First-principles data

r2SCAN+rVV10 run on unsupported (100) nanosheet comprising 8 cationic layers of t-Hf0.5Zr0.5O2 (P42/nmc), hkl relative to a 3.6 Å × 3.6 Å × 5.2 Å cell, alternating Hf and Zr cation planes, each surface covered with 3 HCl per 37 Å² cell (remark: not checked against measurements; the bare film is only metastable; some molecules are loosely bound and turn easily; sensitive to the arrangement of H) finished: Δ(E_vac − E_VBM) relative to the bare film (bulk VBM, mean of the two faces) = 1.27 eV
one-shot HSE06 on r2SCAN+rVV10 orbitals and geometries run on unsupported (211) nanosheet comprising 5 cationic layers of antipolar Pbca-HfO2, indexed in a 10.0 × 5.2 × 5.0 Å basis, double-sided replacement of oxygen with NH, 4 per side per 89 Å² cell (remark: not checked against measurements; sensitive to the arrangement of H) finished: Δ(E_vac − E_VBM) relative to the bare film (bulk VBM, mean of the two faces) = -0.96 eV
one-shot HSE06 on r2SCAN+rVV10 orbitals and geometries run on free-standing GeO2(001) (α-PbO2-type parent phase, Pbcn, No. 60, thickness of 6 cation layers), hkl for a 4.3 × 5.3 × 4.8 Å cell, 2×1 in-plane cell, +2 HF per face per 46 Å² (remark: not checked against measurements; sensitive to the arrangement of H) finished: Δ(E_vac − E_VBM) relative to the bare film (bulk VBM, mean of the two faces) = -0.46 eV
r2SCAN+rVV10 run on substrate-free film of 10 cation layers cut parallel to (11-20) from a wurtzite-type AlN crystal (P63mc), H2O adsorbed on both faces, 4 per 27 Å² on each (remark: not checked against measurements; some molecules are loosely bound and turn easily; sensitive to the arrangement of H) finished: Δ(E_vac − E_VBM) relative to the bare film (bulk VBM, mean of the two faces) = -0.24 eV
one-shot HSE06 on r2SCAN+rVV10 orbitals and geometries run on free-standing (100) slab of nonpolar orthorhombic (Pbcn) ZrO2 with 6 cation layers, indices for (a, b, c) = (5.0, 5.6, 5.2) Å, 2 H2O(ads) per 29 Å² on each side (remark: not checked against measurements; the Pbcn crystal isn't quite a minimum; the bare film is only metastable; sensitive to the arrangement of H) finished: Δ(E_vac − E_VBM) relative to the bare film (bulk VBM, mean of the two faces) = -1.66 eV